First-principles data

We ran DFT (r2SCAN) on an O atom (bonded to 1 Ga and 3 Zn; 3.00 Å from the defect) at an O vacancy holding one H (charge +1; as H on metal; the missing O was bonded to 1 In, 1 Ga and 2 Zn; nearest metals Ga at 1.7 Å, Zn at 2.1 Å, Zn at 2.3 Å, In at 2.8 Å and Ga at 3.5 Å) in amorphous In-Ga-Zn oxide (In:Ga:Zn = 1:3:2) (remark: not checked against measurements; a learned potential made the glass; without the cell's charged background, about 0.2 eV higher per unit of positive charge; with the core hole its sign may differ) and found that its O 1s XPS binding energy shift (initial-state approximation) referenced to the mean of all O sites in the defect-free film is 0.68 eV and its O 1s binding energy shift in the initial-state approximation, relative to the same atom without the defect is 0.09 eV.
When Pd on Si's site next to interstitial H in diamond cubic Si (space group Fd-3m) (net spin 1 μB at charge 0 and 0 μB at charge -1) is calculated with HISS (remark: the spin is unsure), the mass-weighted displacement ΔQ between charge states 0 and -1 is 3.35 amu^½ Å and the peak atomic displacement for the 0/-1 charge-state pair is 0.94 Å.
We ran DFT (r2SCAN) on W at the Σ3 (111)[1-10] symmetric tilt grain boundary (coherent twin) in fcc Cu (1.51 solute atoms per nm²) (remark: this method missed its lab check; the solute's site lies off the boundary plane) and found that its solute segregation energy from its most stable site in bulk Cu to the most favourable segregation site (negative for exothermic segregation) is -0.03 eV.
We ran DFT (PBEsol) on ordered B-for-Al substitution (1 per 6 Al sites) in AlN (space group P63mc) (wurtzite phase, neutral Al5BN6 cell with P31m symmetry, under uniaxial tensile stress in the [0001] direction) and found that its true stress σ at a tensile strain of 10% is 30.7 GPa, its true stress σ at a tensile strain of 10.3% is 29.7 GPa, its true stress σ at a tensile strain of 10.6% is 28.1 GPa, its true stress σ at a tensile strain of 11.2% is 20.9 GPa and its true stress σ at a tensile strain of 12.5% is 20.5 GPa.
When silicon atoms randomly occupying cobalt lattice sites in CoSi2 (space group Fm-3m) (5.8 defects per 100 lattice sites, i.e. 17% of the Co sublattice) is calculated with DFT (PBEsol), the crystallographic density D_x is 4.66 g/cm^3 and the volume dilatation referred to a perfect lattice of as many sites (uncertain by no less than 0.5 percentage points) is 4.2 %.
When the reaction C5H9O2* + H* → tBuCOOH at a full inhibitor layer of pivalic acid (bound by tBuCOOH + OH* → C5H9O2* + H2O; 3.3 per nm²) on amorphous HfO2 with 6.7 OH per nm² (1.19 nm² cell) is calculated with transition-state theory on ωB97M-V//r2SCAN+rVV10 (remark: r2SCAN+rVV10 missed its lab check on layers' densities and losses; from a constrained structure, not a true saddle; one patch of a glass that a learned potential made; with estimated vibrations), the Arrhenius activation energy for the forward reaction (250 °C) is 1.00 eV and the log10 of the forward rate coefficient in s⁻¹ at 250 °C is 3.9.
When the reaction N-H* + MoO2Cl2 → N-MoO2Cl* + HCl at a full inhibitor layer of 1,2,4-triazole (bound by triazole + NH2* → C2H2N3* + NH3; 3.4 per nm²) on NH2/NH-terminated amorphous Si3N4 (4.3 NH2/nm², 4.3 NH/nm²) (surface cell area 1.16 nm², p = 10 Pa) is calculated with transition-state theory on r2SCAN+rVV10 (remark: not checked against measurements; its edge-sharing tetrahedra may be unusually reactive; one patch of a glass that a learned potential made; other bonds change too; the slab has a lower form; with estimated vibrations), the lg(k_rev/s⁻¹), T = 400 °C is 8.3, the Arrhenius activation energy for desorption of the gaseous product at 400 °C is 0.78 eV, the log₁₀ of the Arrhenius prefactor for desorption of the gaseous reaction product, in s⁻¹, at 400 °C is 15.5 and the log10 of the rate coefficient for desorption of the gaseous product in s⁻¹ at 400 °C is 9.7.
When pseudomorphic Rh/Ir(110) is calculated with DFT (PBEsol) (remark: the same calculation in r2SCAN+rVV10 missed its lab check on wetting), the wetting energy per atom for monolayer 1 (relative to unstrained bulk metal, negative if wetting is favorable) is -0.35 eV, the energy change per atom on transferring metal from its unstrained bulk to monolayer 2 is 0.00 eV, the energy change per atom on transferring metal from its unstrained bulk to monolayer 3 is -0.01 eV, the γ(1 ML/substrate) − γ(bare substrate), with μ_metal = E_bulk is -0.54 J/m², the adsorption energy per atom of the first monolayer, free-atom reference (positive = exothermic) is 7.02 eV and the energy per atom to bury the first monolayer beneath the top substrate layer is 0.39 eV.
We ran RPBE on r2SCAN geometries on Li diffusion by exchange with a vacancy in Al3Sc (space group Pm-3m) (replacing aluminum, with an aluminum-site vacancy as its partner) (remark: not checked against measurements; activation energies built on it missed their lab check) and found that its 3D migration barrier is 0.95 eV and its highest transition-state energy among the impurity hops, referenced to the ground-state impurity–vacancy complex is 0.64 eV.
We ran DFT (PBEsol) on the band of the Si-H stretch of SiH bonded to three Ge (mixed with the Si-H stretch of SiH bonded to two Ge and Si; one mode per cell) at the reacting site before the step Si-H* + Hf(NMe2)4 → Si-Hf(NMe2)3* + HNMe2 on Si0.5Ge0.5(100)-(2×1):H (one H bonded to each dimer atom) (cell area 1.2 nm²) (remark: not checked against measurements; one random arrangement of the alloy; rough, from few k-points) and found that its per-cell infrared absorption intensity summed over x and y in the surface plane is 0.0 km/mol.
When interstitial Pt in hexagonal La2O3 (space group P-3m1) (at the chemical-potential limit giving the lowest formation energy, Δμ(Pt) = 0 eV (elemental reference)) is calculated with r2SCAN with HSE06 band edges (remark: a lower state may be missing; not checked against measurements), the formation energy (charge +3, Fermi level at VBM) is -2.36 eV, the formation energy (charge +2, Fermi level at VBM) is -0.85 eV, the formation energy (charge +1, Fermi level at VBM) is 2.07 eV and the formation energy (charge 0, Fermi level at VBM) is 3.89 eV.
We ran transition-state theory on optB88-vdW//r2SCAN+rVV10 on the reaction HfCl4 → HfCl3* + Cl* on amorphous Al2O3 with 7.2×10¹⁴ OH/cm² (surface cell area 1.11 nm², p = 10 Pa) (remark: r2SCAN+rVV10 missed its lab check on sticking probabilities; includes a surface proton's move; one patch of a glass that a learned potential made; other bonds change too; the product can fall back, so it assumes a further step that takes 1 s; the product is barely a minimum; the slab has a lower form) and found that its log10 of the net rate per site in s⁻¹ at 150 °C, for this reaction in the absence of competing ones is -0.6, its log10 of the net rate per site in s⁻¹ at 250 °C, for this reaction in the absence of competing ones is -0.5, its log10 of the net rate per site in s⁻¹ at 350 °C, for this reaction in the absence of competing ones is -0.4 and its log10 of the net rate per site in s⁻¹ at 450 °C, for this reaction in the absence of competing ones is -0.4.